Within PBE, Li2AgTl (Fm-3m) (on the lattice of Li2AgSn) is found to have a mean NN distance of 2.827 angstrom and an average distance from the Tl site to its 8 nearest neighbors of 2.827 angstrom.